Calculated properties

Calculations on neutral antisite scandium on the zirconium sublattice in ScZrSi (P4/nmm) (24-atom cell, from the pure elements) with vdW-DF2 (remark: doubtful: it includes the strain energy of another functional's geometry) yield a formation energy of -0.09 eV.
With PET-MAD-S 1.6 (machine-learned potential), we obtain for ZrTiZnGa (I-4m2) a shear modulus (Hill average) of 53.92 GPa, a Young's modulus (Hill average) of 138.2 GPa, an elastic constant C11 of 166.6 GPa, an elastic constant C12 of 65.53 GPa, an elastic constant C13 of 78.66 GPa and an elastic constant C33 of 170.1 GPa.
With DFT (LDA), we obtain for a chlorine-on-sulfur substitution in rock salt YS (Fm-3m) (1 in 16) a substitution energy of 1.48 eV.
Calculations on TiVO3 (P1) with DFT (r2SCAN) (remark: not the ground state) yield a lattice constant a of 5.055 Å, a lattice constant b of 5.475 Å and a lattice constant c of 7.457 Å.
With hybrid DFT (HSE06), we obtain for an antimony-on-magnesium substitution in MgCd2HgS4 (Pm) (1 in 4) (remark: doubtful: it includes the strain energy of another functional's geometry) a substitution energy of 4.76 eV.
With DFT (r2SCAN), we obtain for neutral antisite yttrium on the radium sublattice in Ra2YMoO6 (Fm-3m) (30-atom cell) (remark: doubtful: the cell's symmetry or starting geometry may have kept it from a lower structure) a mean outward shift of the defect site's first shell of neighbours of -0.124 Å and a largest shift of a host atom of 0.194 Å.
With PBEsol+DMFT, we obtain for LaCoBC(100) surface (P4/nmm) (9.3 Å film) a largest lasting moment of a d shell in the paramagnet of 0.754 μB, a largest instantaneous moment of a d shell of 1.520 μB and a mass enhancement of the quasiparticles of 1.781.
With DFT (LDA), we obtain for Ti2NSb (P63/mmc) a density of states within about 0.2 eV of the Fermi level of 0.507 states/eV per atom.
With vdW-DF-C09, we obtain for a (010)-oriented slab of Cu2GeTe3 (about 13 Å thick) a density of states within about 0.2 eV of the Fermi level of 0.164 states/eV per atom.
With MACE-MPA-0 (machine-learned potential), we obtain for neutral antisite rhodium on the aluminum sublattice (site 1 of 2) in RhNiAl2 (P4/mmm) (24-atom cell, from the pure elements) a formation energy of 1.83 eV.
With HSE12s, we obtain for MgRhSi2(010) surface (Cmcm) (17.9 Å film) a density of states within about 0.2 eV of the Fermi level of 0.196 states/eV per atom.
Calculations on HfTi5In6(001) surface (Immm) (19.0 Å film) with DFT (r2SCAN) yield a surface energy of 1.36 J/m².
With DFT (r2SCAN), we obtain for FeNi4Al3 (Cmmm) (remark: not the ground state) a density of states within about 0.4 eV of the Fermi level of 0.606 states/eV per atom, a spin polarisation near the Fermi level of -33.04 % and a largest spin moment on one atom of 3.116 μB.
With PET-OMat-S (machine-learned potential), we obtain for Ru2GeSi (Fm-3m) a longitudinal speed of sound in a polycrystal of 6.109 km/s, a transverse speed of sound in a polycrystal of 3.176 km/s and an elastic Debye temperature of 446.6 K.
With PET-OMat-S+D3(BJ) (machine-learned potential), we obtain for MgHgZn2Te2Se2 (C2) a bulk modulus of 48 GPa.
With DFT (r2SCAN), we obtain for MgBeSe2 (I-42d) a volume of 21.3 Å³ per atom.
Calculations on Ba2PbNb2O8 (R-3m) with hybrid DFT (HSE06) yield a volume of 17.1 Å³ per atom.
With DFT-PBEsol, we obtain for neutral antisite platinum on the tin sublattice in HfSnPtS6 (P3m1) (36-atom cell) a computed widest gap near the Fermi level of 0.741 eV and a computed gap between filled and empty levels of 0.741 eV.
With PBEsol+DMFT, we obtain for MnGaGe (P4/nmm) a largest lasting moment of a d shell in the paramagnet of 2.438 μB and a largest instantaneous moment of a d shell of 2.922 μB.
With r2SCAN+SOC, we obtain for a cadmium-on-indium substitution in Mg5ZnIn2 (C2/m) (1 in 8) (remark: doubtful: it includes the strain energy of another functional's geometry) a substitution energy of 0.06 eV.
With hybrid DFT (HSE06), we obtain for HfO2(101) surface (P42/nmc) (11.7 Å film) an electron affinity of 1.81 eV. Measurements on HfO2 (phase not stated) find an electron affinity of 2.7 eV.
With hybrid DFT (HSE06), we obtain for Nb2Co3Al (P63/mmc) a computed band gap of 0.00 eV.
With hybrid DFT (HSE06), we obtain for a neutral Co vacancy (next to 3 Ga and 6 Hf) in Hf3Co2Ga4 (P3) (27-atom cell, from the pure elements) (remark: doubtful: it includes the strain energy of another functional's geometry) a formation energy of 1.08 eV.
With DFT (r2SCAN), we obtain for Cs2Pt3Te4 (Fmmm) a volume of 34.7 Å³ per atom.